Computed values

Crystal	Case	Theory	Remark	O 1s XPS binding energy referred to the vacuum level of the surface before adsorption and calibrated to a single measured peak [eV]	O 1s BE shift from the substrate signal [eV]	Initial-state contribution to the substrate-referenced oxygen 1s binding-energy shift [eV]	Final-state contribution to the O 1s core-level shift relative to the substrate peak [eV]
SiO2 (amorphous, dried, strained and exposed Si, free OH: 1.4/nm²)	surface O atom (bonded to Si, and to Ta of the adsorbate; 0.5 Å below the adsorbate-free surface's top heavy atom) beside reacted Ta(NMe2)5 (split into C8H24N4Ta (on O) and C2H6N (on Si)), adsorption density 0.69 nm⁻²	r²SCAN ΔSCF on r²SCAN+rVV10 geometries	its lab check passed, but had no case like this; one small patch, and a learned potential made the glass; the surface is metastable, as it has a lower form; other products may be lower	535.94	-2.22	-1.31	-0.91